According to HISS, the H-decorated Cu_In defect in the near-interface region of a-Al2O3 on bixbyite In2O3(001) (3.7 Å into the bixbyite In2O3 from interface 1) (remark: one site in one model; the same calculation in HSE06 missed its lab check) has a transition level above valence band of bixbyite In2O3 (+1/0) of 1.19 eV.